Simulation summary

ZrRhPdAl (100) (I-4m2), 6.2 Å thick / PBEsol / γ_surf: 1.91 J/m^2